First-principles data

| Compound | Space group | System | Functional | Remark | Result |
|---|---|---|---|---|---|
| ferroelectric orthorhombic HfO₂ | - | C at the O position, charge +3, spin 1/2, on the O site with 4 Hf at a mean 2.18 Å, about C1 symmetry, nucleus: Hf with 6 O at 2.02 to 2.32 Å and 1 C at 2.25 Å, 2.25 Å from the atom with the most spin | HSE06 | the electron may be partly the host's own; the isotropic part lacks core polarization | A_iso(¹⁷⁷Hf) 53.1 MHz; axial hyperfine constant b of hafnium-177 with A∥ = a + 2b 11.0 MHz |
| gas-phase ion-pair formation e⁻ + InCl2(OSiMe3) → InCl2⁻ + OSiMe3⁺ (rearranged) + e⁻ | - | - | r2SCAN-D4//ωB97X-D3(BJ) | not checked against measurements | 0 K thermochemical limit for the reaction 6.40 eV |
| hydroxylated ZrO₂(-111) in the monoclinic phase, with 4.5 bridging OH/nm² | - | reaction HfI4 → HfI3* + I*, 1.33 nm² supercell, gas pressure 10 Pa | transition-state theory on ωB97M-V//r2SCAN+rVV10 | r2SCAN+rVV10 missed its lab check on sticking probabilities; includes a rearrangement of the surface; the product can fall back, so it assumes a further step that takes 1 s | common logarithm of the net per-site reaction rate in s⁻¹ at 150 °C, competition from other reactions ignored 0.5; common logarithm of the net per-site reaction rate in s⁻¹ at 250 °C, competition from other reactions ignored 0.5; common logarithm of the net per-site reaction rate in s⁻¹ at 350 °C, competition from other reactions ignored 0.4; common logarithm of the net per-site reaction rate in s⁻¹ at 450 °C, competition from other reactions ignored 0.4 |
| second intermediate in the aqueous cleavage of the Si-Ge bond of SiH(GeH3)(SiH3)-GeH3 (a cluster model of SiGe) by water | - | 3 further explicit waters, in pure water, associative path; at this point: with the bond broken and a new group on the center | ωB97M-V/SMD//B3LYP-D4 | - | charge of the central Si in Knizia's intrinsic atomic orbital scheme 0.69 e; net atomic charge of the leaving Ge from IAO population analysis -0.35 e; Wiberg bond index of the newly formed Si–O bond 0.72 |
| AlN | P6₃mc, no. 186 | (0001) intrinsic stacking fault with ...ABABCACA... stacking, εxx = εyy = −2%, with x and y in the plane | HSE06 on r2SCAN geometries | - | potential energy offset for electrons across the fault, cation-face side minus anion-face side -0.456 eV |
| Si(001)-(2×1)-Cl surface | - | reaction H(g) + Cl* → HCl(g) (abstraction by a radical) at a surface Ge atom next to Ge, lateral cell area of 2.36 nm² | RPBE//r2SCAN+rVV10 | not checked against measurements | adsorption energy before reaction (negative if bound) 0.07 eV; energy change on going from the separated reactants to the separated products -1.26 eV; energy change from separated reactants to products still adsorbed on the surface -1.26 eV; desorption energy of the gaseous product 0.00 eV |
| the reaction MoCl4(g) + 12 SiHCl3(g) → MoSi2(s) + 10 SiCl4(g) + 6 H2(g) | - | - | RPBE//rev-vdW-DF2 | this method missed its lab check, putting depositions too far uphill | reaction energy (electronic) -2.52 eV; reaction Gibbs energy at 200 °C with all gaseous species at partial pressures of 1 bar -3.10 eV; reaction Gibbs energy at 300 °C with all gaseous species at partial pressures of 1 bar -3.18 eV; reaction Gibbs energy at 400 °C with all gaseous species at partial pressures of 1 bar -3.26 eV |
| aqueous conversion of [TaOCl(OH)3(H2O)]⁻ (distorted octahedral, singlet) to [TaCl(OH)5]⁻ (octahedral, singlet) | - | atom balance closed with H2O(liq) | LC-ωPBE-D3(BJ)/SMD//B3LYP-D4 with no outer waters | not checked against measurements | standard Gibbs energy difference (products − reactants) at 25 °C -2.8 kJ mol⁻¹ |
| the gas-phase dissociation SiH3F → SiH2F + H | - | - | B2GP-PLYP-D3(BJ)//ωB97X-D3(BJ) | not checked against measurements | bond dissociation energy D_0 3.91 eV |
| TiN(100), starting from the clean surface, with 1.4 N per nm² each exchanged for 2 O | - | reaction N(surface) + 2 H2O(g) → 2 O(surface) + NH3(g) + 1/2 H2(g), A = 0.71 nm² per surface cell | RPBE//r2SCAN+rVV10 | not checked against measurements; a rebuilt layer, which a real surface needn't reach | mean differential reaction energy over the range from zero to this coverage -1.25 eV |
| the gas-phase dissociative ionization e⁻ + TiOCl → TiO + Cl⁺ + 2 e⁻ | - | - | B2GP-PLYP-D3(BJ)//ωB97X-D3(BJ) | not checked against measurements | 0 K thermochemical limit for the reaction 17.46 eV |
| 4H-SiC | P63mc | Mg on Si's site next to interstitial H, 4H polytype, charge +1, spin 1, on the quasi-cubic site of Si, about Cs symmetry, nucleus: Si with 4 C at 1.87 to 1.89 Å, 1.87 Å from the atom with the most spin, mean of 2 alike | DD-PBE0 on HSE06 geometries | the isotropic part lacks core polarization | isotropic hyperfine constant a(²⁹Si) 10.1 MHz; ²⁹Si anisotropic hyperfine parameter b (with A∥ = a + 2b) -0.77 MHz |
| amorphous phase of Ta₂O₅ | - | reaction Ta-O + NH3 → Ta-NH2 + H-O of one molecule with one Ta-O bond, single 2.04 Å bond picked for low TS energy, attacked Ta 6-fold coordinated by O, leaving O 2-fold coordinated by Ta, bond angle at that O 110° | r2SCAN+rVV10 | barely checked against measurements; a learned potential made the glass; other bonds change too; probably about 0.2 eV too low, to judge by coupled cluster on molecules; the search is unsure in glasses with a metal; includes the molecule's move from another atom, where it may react more easily; the attacked bond doesn't fully break | activation energy Ea from the lowest-energy pre-reaction state at the bond 0.67 eV |
| gaseous Ru(CO)(N2) | - | name: carbonyl(dinitrogen)ruthenium | binary-encounter-Bethe (BEB) theory on Hartree-Fock orbitals with an ωB97M-V threshold | not checked against measurements; Hartree-Fock's electronic state may differ from DFT's | electron-impact total ionization cross section (TICS) at 8 eV 0.0563 Å²; electron-impact total ionization cross section (TICS) at 10 eV 0.558 Å²; electron-impact total ionization cross section (TICS) at 12 eV 1.43 Å²; electron-impact total ionization cross section (TICS) at 15 eV 2.63 Å²; electron-impact total ionization cross section (TICS) at 20 eV 4.56 Å²; electron-impact total ionization cross section (TICS) at 30 eV 7.81 Å² |
| a-In–Ga–Zn–O with cation ratio In:Ga:Zn = 2:1:1 | - | In atom (neighbours O at 2.06, 2.14, 2.19, 2.28, 2.30 and 2.42 Å; nearest metal Zn at 3.03 Å), pristine, quenched model 4 | HSE06 ΔSCF on r2SCAN geometries | not checked against measurements; a learned potential made the glass | In 3d chemical shift in binding energy, referenced to the average of all In sites in the defect-free film 0.18 eV |
| gaseous CrO2HEt⁺ | - | doublet, rearranged, cation of: ethylhydridodioxochromium | ωB97X-D3(BJ) | - | zero-point energy EZP 2.222 eV |
| polar dissociation of an isolated Ir(SiH₃)(CO)₃ molecule to Ir(SiH₃)(CO)₂⁻ and CO⁺ by electron impact | - | - | r2SCAN-D4//ωB97X-D3(BJ) | not checked against measurements | 0 K thermochemical limit for the reaction 13.70 eV |
| Al segregated at the Σ3 (111)[1-10] symmetric tilt grain boundary in fcc Ir | - | areal solute density 1/0.77 nm⁻² | PBEsol | only its sign in r2SCAN was checked against measurements | change in Griffith work of interfacial separation per solute atom (Rice-Wang, negative if embrittling), solute kept at the site where cleavage finds it -0.26 eV |
| gas-phase reaction GeCl3(NiPr2) → GeHCl3 + iPrN=CMe2 | - | - | ωB97M(2)//PBE0-D3(BJ) | not checked against measurements | HTS − H_reactants at 298 K, single step 266.5 kJ mol⁻¹ |
| single gas-phase pair of neutral Co and Ta atoms | - | collision treated classically, repulsive wall only, lowest state found, as a function of relative translational energy | scalar-relativistic MP2 | not checked against measurements; less sure, as one determinant describes the pair poorly; far from CCSD(T), as second order isn't enough | diffusion cross-section Q⁽¹⁾ at E = 100 eV 3.79 Å²; diffusion cross-section Q⁽¹⁾ at E = 300 eV 2.57 Å² |
| gaseous Si(NsBu2)⁻ | - | triplet, anion of: (di-sec-butylamido)silicon | ωB97X-D3(BJ) | a ground state's spin is unsure | net atomic charge of silicon in the Hirshfeld scheme -0.50 e; Hirshfeld charge on the di-sec-butylamido ligand -0.50 e; spin population (Hirshfeld) of the silicon atom 1.58; Hirshfeld spin population on the di-sec-butylamido ligand 0.42 |
| bare ruthenium (0001) substrate | - | band of the rock of CH3 bonded to Ru and Si (the 2nd highest in wavenumber of 3 such; one mode per cell) at the reacting site before the step Cl* + SiMe3* → SiMe3Cl (earlier: SiMe3Cl dissociates at its bond to Cl), A_cell = 1.0 nm² | r2SCAN+rVV10 | not checked against measurements | infrared band strength per cell for out-of-plane polarisation 0.1 km/mol |
| gaseous Ga(OEt)3 | - | name: triethoxogallium | binary-encounter-Bethe (BEB) theory on Hartree-Fock orbitals with an ωB97M-V threshold | not checked against measurements | peak electron-impact TICS 22.8 Å²; position of the maximum in the electron ionisation cross-section 84 eV |
| amorphous Al2O3 with 7.2 OH per nm² | - | HfI4 adsorbed, 1.11 nm² cell | transition-state theory on rev-vdW-DF2//r2SCAN+rVV10 | not checked against measurements; includes a surface proton's move; one patch of a glass that a learned potential made; the slab has a lower form | Arrhenius E_des for intact molecular desorption at 250 °C 1.84 eV; log10 of the first-order rate constant for molecular desorption in s⁻¹ at 150 °C -3.1; log10 of the first-order rate constant for molecular desorption in s⁻¹ at 250 °C 1.1; log10 of the first-order rate constant for molecular desorption in s⁻¹ at 350 °C 3.9; log10 of the first-order rate constant for molecular desorption in s⁻¹ at 450 °C 5.9 |
| electron-attachment-induced fragmentation of vapor-phase Rh(O)H into RhO⁻ and neutral H | - | - | r2SCAN-D4//ωB97X-D3(BJ) | not checked against measurements | 0 K thermochemical limit for the reaction 1.17 eV |
| GaN | - | Si at the Ga position paired with a Ga vacancy, charge 0, spin 1, about C1 symmetry, nucleus: N with 3 Ga at 1.91 to 1.93 Å, 3.6 Å from the atom with the most spin | r2SCAN on HSE06 geometries | the ground state is unsure; in a test radical the isotropic part was over 25% off the all-electron value | isotropic hyperfine parameter A_iso of ¹⁴N 29.8 MHz; dipolar hyperfine coupling T of ¹⁴N (A∥ = A_iso + 2T) 18.3 MHz |
| cleavage of the RuF₂–O bond in gas-phase RuOF₂ | - | - | r2SCAN-D4//ωB97X-D3(BJ) | not checked against measurements | bond dissociation energy D_0 4.46 eV |
| α-cristobalite SiO₂(101) with 4.9 single Si-OH groups per nm² | - | etch step (*CH2)2(*O)SiF + H(g) → (*CH2)(*O)SiF• + *CH3 (H• breaking the Si-C back bond, from the C side; CH2 in place of two of the site's O neighbours), A = 1.63 nm² per surface cell | HSE06-D3(BJ)//r2SCAN+rVV10 | this method missed its lab check on barriers; semilocal DFT tends to lower or remove radicals' barriers; the product probably lies well above its usual form | reverse activation barrier, Ea,rev 1.39 eV |
| RuAl(110) (clean surface) | - | N atom (bonded to 2 C and Hf, and to Ru of the surface; one of 2 alike) of intact adsorbed HfCp(NMe2)3, adsorption density 1.00 nm⁻² | r2SCAN ΔSCF on r2SCAN+rVV10 geometries | not checked against measurements; partly dissociated, with a bond stretched by over 18%; at best metastable, as a reacted form is lower | N 1s XPS chemical shift vs. gas-phase Hf(C5H5)[N(CH3)2]3 (N bonded to 2 C and Hf) after adding the surface's pre-adsorption work function 0.29 eV; initial-state part of the N 1s shift (relative to N bonded to 2 C and Hf in gaseous HfCp(NMe2)3, after adding the adsorbate-free surface's work function) 2.37 eV; final-state (screening) part of the N 1s shift (relative to N bonded to 2 C and Hf in gaseous HfCp(NMe2)3, after adding the adsorbate-free surface's work function) -2.08 eV |
| NH₂/NH-terminated amorphous Si₃N₄ (4.3 NH₂/nm², 4.3 NH/nm²) | - | Mo(CO)6 adsorbed on a full inhibitor layer of trichloro(propyl)silane (bound by Si(nPr)Cl3 + H* → SiC3H7Cl2* + HCl; 2.6 per nm²), less one molecule per cell,, 1.16 nm² supercell, gas pressure 10 Pa | transition-state theory on rev-vdW-DF2//r2SCAN+rVV10 | not checked against measurements; one patch of a glass that a learned potential made; the slab has a lower form; with estimated vibrations | log₁₀ of the equilibrium fractional surface coverage of the undissociated molecule at 250 °C, reactions excluded -9.1 |
| WOBr2 adsorbed on W(110) | - | - | optB88-vdW//rev-vdW-DF2 | the same calculation in rev-vdW-DF2 missed its lab check on binding energies; some starts fell apart, so it may be short-lived | Gibbs free energy change on adsorption (harmonic) at 200 °C and 10 Pa -3.73 eV; Gibbs free energy change on adsorption (harmonic) at 300 °C and 10 Pa -3.43 eV; Gibbs free energy change on adsorption (harmonic) at 400 °C and 10 Pa -3.13 eV |
| Ge | - | vacancy, spin magnetic moments of 0 and 1 μB in charge states 0 and -1, respectively | r2SCAN | the spin is unsure; depends on the cell's size; such values missed their lab check | Franck–Condon shift dFC in charge state 0, from the geometry of charge state -1 0.02 eV; Huang–Rhys factor S for relaxation in charge state 0 from the geometry of charge state -1 2.5; effective phonon energy at charge 0, 0/-1 configuration coordinate 7 meV; Franck–Condon shift dFC in charge state -1, from the geometry of charge state 0 0.02 eV; Huang–Rhys factor S for relaxation in charge state -1 from the geometry of charge state 0 2.1; effective phonon energy at charge -1, 0/-1 configuration coordinate 8 meV |